Computed values

B2 PdCu (Pm$\bar{3}$m) was studied in WC, where its density of states within about 0.2 eV of the Fermi level equals 0.925 states/eV per atom and its mean Fermi velocity equals 3.198 10⁵ m/s.
Within PET-OMAD-S (machine-learned potential), monoclinic Ca$_{4}$O$_{3}$F$_{2}$ (C2/m) is found to have a shear modulus (Hill average) of 44.12 GPa, a Young's modulus (Hill average) of 112.0 GPa, a Poisson's ratio (Hill average) of 0.269, a longitudinal speed of sound in a polycrystal of 6.797 km/s, a transverse speed of sound in a polycrystal of 3.820 km/s and an elastic Debye temperature of 512.8 K.